- amorphous InGaZnO4, Zn atom (bonded to 4 O; 3.13 Å from the defect) at an O vacancy (charge 0; the missing O was bonded to 3 In and 1 Zn; nearest metals In at 1.5 Å, In at 2.0 Å, In at 2.4 Å, Zn at 2.5 Å and Zn at 3.1 Å): HSE06 on r2SCAN geometries (remark: such values missed their lab check; a learned potential made the glass) nuclear quadrupole coupling constant C_Q of ⁶⁷Zn -17.2 MHz